Computed values

## LiGa2SbTe2 (space group I-4m2), start: r²SCAN, carriers: holes
G0W0@r2SCAN, with spin-orbit coupling where it matters, at 300 K results
hole DOS effective mass (G0W0): 0.37 m_e

## cubic perovskite ZrBaO3
G0W0@r2SCAN, with spin-orbit coupling where it matters, at 300 K results
hole DOS effective mass (G0W0): 5.10 m_e

## NbSbO4 (space group Pna21), start: r²SCAN, carriers: holes
G0W0@r2SCAN, with spin-orbit coupling where it matters, at 300 K results
hole DOS effective mass (G0W0): 5.01 m_e